Computed values

S substituting for Ru at the Σ3 (112)[1-10] symmetric tilt grain boundary in CsCl-type RuAl (1.15 solute atoms per nm²) was studied in RPBE (remark: not checked against measurements), where its lowest segregation energy relative to the same kind of site in bulk RuAl (negative if bound) equals -0.91 eV.